* MgLa2O4 (space group I4/mmm), +1.6% biaxial strain in the (001) plane, other dimensions held: DFT (r2SCAN) mean electron effective mass 0.58 electron masses
* ordered W₀.₂₅Mo₀.₇₅S₁.₅Te₀.₅ (space group Imm2, No. 44): optB86b-vdW mean electron effective mass 0.53 electron masses
* HfMg₄SiO₈ (space group C2/m, No. 12), at a pressure of 4 GPa: DFT (r2SCAN) mean electron effective mass 0.47 electron masses
* AlScO₃ (space group C2/m, No. 12), under biaxial strain of -2.25% in the (001) plane, other dimensions fixed: DFT-PBEsol (remark: doubtful) mean electron effective mass 1.27 electron masses
* Hf4S7Se (space group R3m): optB88-vdW mean electron effective mass 0.28 electron masses
* cristobalite-like BPO₄, uniaxial strain ε = +1% along [100]: PBE+D3(BJ) mean electron effective mass 1.46 electron masses
* HfAl₂PbO₆ (space group P4/mmm, No. 123): DFT-PBE mean electron effective mass 0.50 electron masses
* Na₃SbO₄ (space group P-43n, No. 218), ε_biax = -2% in the (111) plane: PW91 mean electron effective mass 0.43 electron masses
* Al₂GaN₃ (space group P3m1, No. 156), ε_biax = -1% in the (0001) plane: DFT (LDA) mean electron effective mass 0.30 electron masses
* AsNbO₄ (space group Cmmm, No. 65): DFT-PBEsol mean electron effective mass 0.23 electron masses
* CaMg2Sb2 (space group P-3m1), +2.4% uniaxial strain along [1-100]: DFT-PBE mean electron effective mass 0.30 electron masses
* SnCdSi₂O₆ (space group C2/c, No. 15), ε_biax = +1.2% in the (001) plane: DFT (r2SCAN) mean electron effective mass 1.62 electron masses
* ordered Al₁.₅In₀.₅O₃ (space group R3, No. 146): DFT-PBE mean electron effective mass 0.35 electron masses
* BiInCs₂BrCl₅ (space group I4mm, No. 107), uniaxial strain ε = -1.5% along [001]: DFT-PBE mean electron effective mass 0.27 electron masses
* WTeO₆ (space group P4mm, No. 99): DFT-PBE mean electron effective mass 0.31 electron masses
* SnS, atomically thin sheet: DFT-PBE mean electron effective mass 0.20 electron masses
* cubic perovskite AlYO₃ (space group Pm-3m, No. 221): DFT-PBEsol mean electron effective mass 0.45 electron masses
* Y2GeSiO7 (space group Cm), +1.5% uniaxial strain along [001]: DFT (r2SCAN) mean electron effective mass 0.48 electron masses
* Al2AsSb (space group Pmn21), -3% uniaxial strain along [010]: DFT-PBE mean electron effective mass 0.33 electron masses
* CsGeCl3 (space group Pm-3m), on the lattice of CsGeBr3: DFT-PBEsol mean electron effective mass 0.23 electron masses
* ZnPbSSe (space group Pmm2, No. 25): DFT-PBE mean electron effective mass 0.33 electron masses
* C-type Sc₂O₃: DFT (r2SCAN) mean electron effective mass 1.13 electron masses
* ordered GeS₀.₁₂₅Se₀.₃₇₅Te₀.₅ (space group Pm, No. 6), uniaxial strain ε = +2.4% along [010]: GLLB-SC mean electron effective mass 0.30 electron masses
* BeGeF4 (space group Pnma): DFT (LDA) mean electron effective mass 1.01 electron masses
* ordered ScTa₀.₅Nb₀.₅O₄ (space group P2, No. 3): TPSS mean electron effective mass 1.97 electron masses
* HfGeSiO₆ (space group P2, No. 3): DFT-PBE mean electron effective mass 0.66 electron masses
* ordered Mg₀.₇₅Zn₀.₂₅O (space group Imm2, No. 44): DFT-PBEsol mean electron effective mass 0.30 electron masses
* hexagonal La₂O₃: DFT-PBEsol (remark: doubtful) mean electron effective mass 1.28 electron masses
* Te2MoO9 (space group Cmmm): DFT-PBEsol mean electron effective mass 0.37 electron masses
* AlNaO₂ (space group R3m, No. 160), at a pressure of 4.5 GPa: DFT-PBE mean electron effective mass 0.41 electron masses
* vacancy-ordered double perovskite Cs2SnCl6 (space group Fm-3m): PBE+D3(BJ) mean electron effective mass 0.69 electron masses
* Al2S3 (space group Cc), on the lattice of Al2Se3: DFT-PBEsol mean electron effective mass 0.33 electron masses